DFT results

According to PBE0-D3(BJ), gaseous TiCl3(OPh) has a dipole moment of 3.37 D, a HOMO energy of -7.38 eV, a calculated HOMO-LUMO gap of 4.32 eV, a zero-point energy of 261.0 kJ/mol, a standard entropy at 298 K of 476 J/(mol K) and a harmonic wavenumber of the strongest infrared band of 1306 cm-1.
At the ωB97M-V without VV10//ωB97X-D3(BJ) level, gaseous ZrOI2 (name: diiodooxozirconium) shows a dipole moment of 1.81 D.